Calculated properties

1. HfS2:As (space group P-3m1) with As substituting 5.56% of S, [As_S] = 1.7×10²¹ cm⁻³, bulk layered crystal, periodic array of neutral dopants, at the undoped r2SCAN+rVV10 lattice, no spin-orbit coupling: HSE06 on r²SCAN+rVV10 geometries (remark: not checked against measurements; one dopant per cell can't show mixed charge states) number of free carriers per dopant in the host's bands 0.00
2. nitrogen-doped 2H-MoTe2 (P63/mmc) at a doping level of 4.1×10²⁰ atoms/cm³ (1.56% Te-site substitution), bulk layered crystal, periodic array of neutral dopants, at the undoped r2SCAN+rVV10 lattice, no spin-orbit coupling: LAK on r²SCAN+rVV10 geometries (remark: not checked against measurements; one dopant per cell can't show mixed charge states) number of free carriers per dopant in the host's bands 0.00
3. P63mc phase of AlN incorporating 1.3×10²¹ Sc atoms per cm³ in place of 2.78% of its Al atoms, periodic array of neutral dopants, at the undoped r2SCAN lattice, no spin-orbit coupling: LAK on r²SCAN geometries (remark: not checked against measurements) number of free carriers per dopant in the host's bands 0.00
4. GaAs (F-43m) with Sc on 3.12% of the Ga sites (6.9×10²⁰ cm⁻³), periodic array of neutral dopants, at the undoped r2SCAN lattice, no spin-orbit coupling: TASK on r²SCAN geometries (remark: not checked against measurements) number of free carriers per dopant in the host's bands 0.00
5. technetium-doped 2H-MoS2 (P63/mmc) at a doping level of 7.7×10²⁰ atoms/cm³ (4.17% Mo-site substitution), bulk layered crystal, periodic array of neutral dopants, at the undoped r2SCAN+rVV10 lattice, site symmetry mm2, no spin-orbit coupling: TASK on r²SCAN+rVV10 geometries (remark: not checked against measurements; another form is close in energy, and other methods may prefer it; one dopant per cell can't show mixed charge states) number of free carriers per dopant in the host's bands 0.00
6. tungsten-doped 2H-MoSe2 (P63/mmc) at a doping level of 6.7×10²⁰ atoms/cm³ (4.17% Mo-site substitution), bulk layered crystal, periodic array of neutral dopants, at the undoped r2SCAN+rVV10 lattice, no spin-orbit coupling: LAK on r²SCAN+rVV10 geometries (remark: not checked against measurements) number of free carriers per dopant in the host's bands 0.00
7. P-3m1 HfS2 doped with 1.7×10^21 cm^-3 V on Hf sites (11.1% substitution), bulk layered crystal, periodic array of neutral dopants, at the undoped r2SCAN+rVV10 lattice, no spin-orbit coupling: TASK on r²SCAN+rVV10 geometries (remark: not checked against measurements; one dopant per cell can't show mixed charge states) number of free carriers per dopant in the host's bands 0.00
8. Si-doped AlSb (F-43m, 2.7×10²⁰ cm⁻³, 1.56% of Al sites substituted), periodic array of neutral dopants, at the undoped r2SCAN+rVV10 lattice, no spin-orbit coupling: TASK on r²SCAN geometries (remark: not checked against measurements; one dopant per cell can't show mixed charge states) number of free carriers per dopant in the host's bands 0.00
9. InAlP2 (P-4m2) with Si on 1.56% of the P sites (3.4×10²⁰ cm⁻³), ordered alloy, periodic array of neutral dopants, at the undoped r2SCAN lattice, no spin-orbit coupling: TASK on r²SCAN geometries (remark: not checked against measurements; one dopant per cell can't show mixed charge states) number of free carriers per dopant in the host's bands 0.00
10. 3C polytype of SiC (F-43m) with oxygen substituting for 6.25% of the silicon at a dopant density of 3.0×10²¹ cm⁻³, periodic array of neutral dopants, at the undoped r2SCAN lattice, site symmetry mm2, no spin-orbit coupling: r2SCAN (remark: not checked against measurements; one dopant per cell can't show mixed charge states) number of free carriers per dopant in the host's bands 0.00
11. Zn2SnO4 (P4122) doped to 3.1×10²¹ cm⁻³ with Ge on the Zn sublattice (12.5% of sites), periodic array of neutral dopants, site beside 4 O, at the undoped r2SCAN lattice, site symmetry 2, no spin-orbit coupling: TASK on r²SCAN geometries (remark: not checked against measurements; another form is close in energy, and other methods may prefer it; one dopant per cell can't show mixed charge states) number of free carriers per dopant in the host's bands 0.00
12. 4H-SiC (P63mc) with Pb on 2.78% of the Si sites (1.3×10²¹ cm⁻³), periodic array of neutral dopants, site beside 4 C (hexagonal), at the undoped r2SCAN lattice, site symmetry 3m, no spin-orbit coupling: HSE06 on r²SCAN geometries (remark: not checked against measurements; another form is close in energy, and other methods may prefer it) number of free carriers per dopant in the host's bands 0.00, theoretical gap between the doped cell's filled and empty bands (at the sampled k-points) 3.056 eV